{"compound": "rhombohedral Zr₄CN₂S₂", "space_group": "#166", "method": "PBE", "ρ_calc [g/cm^3]": 5.70, "ΔE vs. competing phases [meV atom⁻¹]": 30, "energy of cohesion [eV atom⁻¹]": 7.02, "DOS at EF [per eV per atom]": 0.08}
{"compound": "orthorhombic CuGe₂P₃", "space_group": "#44", "method": "HSE06", "theoretical bandgap energy [eV]": 0.34, "observed": "CuGe2P3 (phase not stated): band gap 0.9 eV (298 K)"}